Calculated properties

ferroelectric orthorhombic hafnium dioxide, defect pair of Ti substituting for Hf and C substituting for O, charge +1, spin 1/2, on the O site with 3 Hf at a mean 2.10 Å, about C1 symmetry, nucleus: Ti with 6 O at 1.92 to 2.20 Å and 1 C at 1.94 Å, part of the defect, 1.94 Å from the atom with the most spin | r2SCAN on HSE06 geometries (remark: transition-metal guests' couplings missed their lab check; this charge is never the stable one; much of the isotropic part may be the PAW potential's error; the electron may be partly the host's own; the orbital term is left out, and may be large; in a test radical the isotropic part was over 25% off the all-electron value) | isotropic ⁴⁷Ti hyperfine coupling a 2.19 MHz
rutile (titanium(IV) oxide), defect pair of F substituting for O and Al substituting for Ti, charge +1, spin 1/2, about C1 symmetry, nucleus: Ti with 6 O at 1.86 to 2.16 Å, 2.16 Å from the atom with the most spin | DD-PBE0 on HSE06 geometries | isotropic ⁴⁷Ti hyperfine coupling a 2.53 MHz | axial ⁴⁷Ti hyperfine coupling b (A∥ = a + 2b) -0.17 MHz | quadrupole coupling eQVzz/h of ⁴⁷Ti -18.9 MHz | net spin on the atom (in its Voronoi cell) -0.020 electrons
zircon-type hafnium(IV) silicate, Ti substituting for Hf, charge -2, spin 1, about Cs symmetry, nucleus: Ti with 8 O at 2.12 to 2.71 Å, part of the defect and with the most spin | r2SCAN on HSE06 geometries (remark: transition-metal guests' couplings missed their lab check; much of the isotropic part may be the PAW potential's error; the orbital term is left out, and may be large; in a test radical the isotropic part was over 25% off the all-electron value) | isotropic ⁴⁷Ti hyperfine coupling a 23.1 MHz